First-principles data

Q: What does DD-r2SCAN give for an As atom occupying an O lattice site in monoclinic hafnia (P2_1/c) (O site surrounded by 3 Hf atoms averaging 2.08 Å away, m_tot(q = +7) = 0 μB, m_tot(q = +6) = 1 μB) (remark: it has rearranged away from the named sites; one charge is never the lowest (negative U); an unsure charge correction; the carrier changes its orbital on the way; one vibration describes it poorly; from an extrapolated curve; such barriers missed their lab check, and real ones can be far lower)?
A: The classical e⁻ capture barrier (CCD curve crossing, q_initial = +7) is 0.42 eV.

Q: What does HSE06 hybrid DFT give for a H interstitial defect paired with a substitutional Ag impurity in silicon (Si) (overall spin moment 1 μB when the defect charge is -1, 0 μB when it is -2) (remark: one charge would lose its carrier to a band; this level is far from its measurements; from an extrapolated curve; such barriers missed their lab check, and real ones can be far lower)?
A: The classical hole capture barrier at charge -2 from the configuration coordinate diagram is 2.43 eV.

Q: What does DD-r2SCAN give for a C monovacancy paired with a B atom occupying a Si lattice site in 4H-silicon carbide (C_h–Si_k site pair, total magnetization 1 μ_B (q = 0) and 0 μ_B (q = -1)) (remark: such barriers missed their lab check, and real ones can be far lower)?
A: The classical e⁻ capture barrier (CCD curve crossing, q_initial = 0) is 0.06 eV and the Marcus barrier for conduction-band electron capture by the 0 charge state is 0.01 eV.

Task: estimate the HISS result for a Mn atom occupying a Si lattice site in beta-silicon nitride (overall spin moment 4 μB when the defect charge is -1, 5 μB when it is -2) (remark: such barriers missed their lab check, and real ones can be far lower).
Answer: classical e⁻ capture barrier (CCD curve crossing, q_initial = -1) 1.98 eV, Marcus barrier for conduction-band electron capture by the -1 charge state 1.89 eV and Marcus-theory energy barrier to hole capture, initial charge -2 1.38 eV

Q: What does HSE06 hybrid DFT give for a Sb atom occupying a Ga lattice site in IGZO (InGaZnO4) (P2/m) (cation-ordered structure, total magnetic moment 1 μB for q = +1 and 0 μB for q = 0) (remark: one charge is never the lowest (negative U); such barriers missed their lab check, and real ones can be far lower)?
A: The classical e⁻ capture barrier (CCD curve crossing, q_initial = +1) is 0.06 eV, the Marcus barrier for conduction-band electron capture by the +1 charge state is 0.06 eV, the classical hole capture barrier at charge 0 from the configuration coordinate diagram is 0.47 eV and the Marcus-theory energy barrier to hole capture, initial charge 0 is 0.55 eV.

Q: What does HISS give for a Re atom occupying a Ga lattice site in gallium nitride (GaN) (overall spin moment 1 μB when the defect charge is +3, 2 μB when it is +2) (remark: such barriers missed their lab check, and real ones can be far lower)?
A: The classical hole capture barrier at charge +2 from the configuration coordinate diagram is 0.00 eV and the Marcus-theory energy barrier to hole capture, initial charge +2 is 0.00 eV.